First-principles data

MgYAlSn2 (space group P3m1, #156) by DFT-HSE06 → formation energy -0.39 eV per atom
Hf2PdTe6 (space group R-3, #148) by DFT (LDA) → formation energy -0.58 eV per atom
ordered Rb0.5K0.5ClF (space group Cmcm, #63) by DFT (LDA) (remark: doubtful: it includes the strain energy of another functional's geometry) → formation energy -2.05 eV per atom
In2B2AsP3 (space group Pm, #6) by DFT-PBEsol → formation energy 0.04 eV per atom
RbNaHgF6 (space group P312, #149) by optPBE-vdW (remark: doubtful: a missing or small moment may come from starting with too little spin, or none) → formation energy -1.86 eV per atom
W2MoS6 (space group Cm) by optB88-vdW (remark: doubtful: it includes the strain energy of another functional's geometry) → formation energy -1.04 eV per atom
Ca3MgC4N8 (space group R-3m, #166) by DFT-PBEsol → formation energy -0.87 eV per atom
TlInRuH6 (space group P312, #149) by RPA@r2SCAN (remark: doubtful: it includes the strain energy of another functional's geometry) → formation energy 0.12 eV per atom
monoclinic Cu2SiS3 (space group Cc) by DFT-r2SCAN → formation energy -0.57 eV per atom
ordered In0.5Ga0.5Bi (space group P3m1, #156) by PET-MAD-S 1.6 (machine-learned potential) → formation energy -0.05 eV per atom
PtS6F2 (space group C2/m, #12) by r2SCAN+rVV10 → formation energy -0.54 eV per atom
Al2BNP2 (space group Cm) by DFT-PBEsol → formation energy -0.60 eV per atom